Calculated properties

monoclinic Ta2Si3 (C2/m), same cell size and shape as Ta2Al3; r2SCAN meta-GGA; density of states within about 0.2 eV of the Fermi level 0.317 states/eV per atom
trigonal In2Al4P3Sb3 (P3m1); DFT (PBEsol); formation energy -0.20 eV/atom
rhombohedral V6Pt7 (R-3m); PET-OMat-S (machine-learned potential) (remark: without LO-TO splitting); highest zone-center phonon frequency 311 cm-1
orthorhombic HfSe3 (hafnium triselenide) (Cmcm); r2SCAN+D3(BJ); density 7.238 g/cm³; mean distance to the nearest neighbour 2.529 Å; lattice constant a 5.390 Å; lattice constant b 19.03 Å; lattice constant c 3.716 Å; mean distance from the Hf site to its 8 nearest neighbours 2.753 Å
monoclinic C14H24N2NiO15P4 (C2/c); DFT-LDA; largest spin moment on one atom 1.530 μB
hexagonal NbNi6Ge6 (P6/mmm); HSE06 hybrid DFT; formation energy -0.33 eV/atom
cubic perovskite strontium metasilicate, (001) biaxial strain, ε = -1.5%; HSE06 hybrid DFT; theoretical smallest direct gap 5.683 eV; energy relative to the unstrained cell 5.527 meV/atom; mean in-plane stress, positive in tension -5.922 GPa
rhombohedral ZnSnCl6 (R-3), (0001) biaxial strain, ε = +3%; GLLB-SC; theoretical smallest direct gap 3.538 eV
monoclinic Na2CN2 (disodium cyanamide) (C2/m); HSE06 hybrid DFT (remark: doubtful); hole mass (harmonic mean over directions) 2.064 m_e
orthorhombic Mn2IrCo2PdGa2 (Fmm2); MACE-MPA-0 (machine-learned potential); volume 13.4 Å³/atom
tetragonal RhPt5 (P4/mmm); r2SCAN meta-GGA; formation energy -0.01 eV/atom
monoclinic VMo2S4 (C2/m), ε_[001] = +2.4%, uniaxial; r2SCAN meta-GGA; density of states within about 0.2 eV of the Fermi level 0.324 states/eV per atom; spin polarisation near the Fermi level 29.84 %; largest spin moment on one atom 1.921 μB